First-principles data

low-density a-InGaZnO4 (ρ = 5.24 g/cm³), O atom (bonded to 1 Ga and 2 Zn; 3.40 Å from the defect) at interstitial H (charge -1; as H on metal; nearest metals Zn at 1.7 Å, Zn at 1.8 Å, Ga at 3.3 Å, In at 3.5 Å and In at 3.6 Å) by r2SCAN (remark: such values missed their lab check; a learned potential made the glass; usually not the lowest form at this charge; includes a lasting rearrangement of the glass) => electric quadrupole coupling constant C_Q of the O-17 nucleus 4.25 MHz, electric field gradient asymmetry parameter 0.37